{"formula": "B1 Pd2", "sg": "Pnnm", "case": "carbon at the boron position, substitution level 1/8", "xc": "DFT-r2SCAN", "substitution energy [eV]": 1.87}
{"formula": "Cd5 Se3 Te3 Zn1", "sg": "P3m1", "case": "antimony at the tellurium position (site 2 of 3), substitution level 1/9", "xc": "r2SCAN+D4", "substitution energy [eV]": 1.80}
{"formula": "C11b Cr2Al", "case": "indium at the aluminum position, substitution level 1/9", "xc": "MACE-MPA-0 (machine-learned potential)", "substitution energy [eV]": 1.49}
{"formula": "Al2 Ga1 P3", "sg": "P31m", "case": "germanium at the gallium position, substitution level 1/6", "xc": "DFT-HSE06", "remark": "doubtful: it includes the strain energy of another functional's geometry", "substitution energy [eV]": 1.94}
{"formula": "Bi1 La2 O2", "sg": "I4/mmm", "case": "scandium at the lanthanum position, substitution level 1/10", "xc": "DFT-HSE06", "substitution energy [eV]": 0.54}
{"formula": "Au1 Mg2 Y1", "sg": "F-43m", "case": "calcium at the yttrium position, substitution level 1/8", "xc": "DFT-HSE06", "remark": "doubtful: it includes the strain energy of another functional's geometry", "substitution energy [eV]": 0.74}
{"formula": "C2 N5 Zr7", "sg": "P-1", "case": "sulfur at the nitrogen position (site 1 of 3), substitution level 1/10", "xc": "DFT-HSE06", "substitution energy [eV]": 1.85}
{"formula": "Ag1 Al4 Cu2", "sg": "R-3m", "case": "mercury at the aluminum position (next to 12 Al), substitution level 1/16", "xc": "DFT (LDA)", "remark": "doubtful: it includes the strain energy of another functional's geometry", "substitution energy [eV]": 0.44}
{"formula": "Fe3 Ge1", "sg": "Fm-3m", "case": "antimony at the iron position (next to 8 Fe), substitution level 1/24", "xc": "r2SCAN-L", "remark": "doubtful: it includes the strain energy of another functional's geometry", "substitution energy [eV]": 2.89}
{"formula": "orthorhombic cadmium diphosphide", "case": "manganese at the phosphorus position (site 2 of 2), substitution level 1/16", "xc": "TM", "remark": "doubtful: it includes the strain energy of another functional's geometry", "substitution energy [eV]": 2.33}
{"formula": "Co2 Ga1 Zr5", "sg": "I4/mcm", "case": "cadmium at the gallium position, substitution level 1/4", "xc": "DFT (LDA)", "remark": "doubtful: it includes the strain energy of another functional's geometry", "substitution energy [eV]": 1.32}
{"formula": "In5AlP3Sb3", "sg": "Cm", "case": "Te substituting for Sb (next to 4 In), 1 in 9", "xc": "DFT-HSE06", "remark": "doubtful: it includes the strain energy of another functional's geometry", "substitution energy [eV]": 0.29}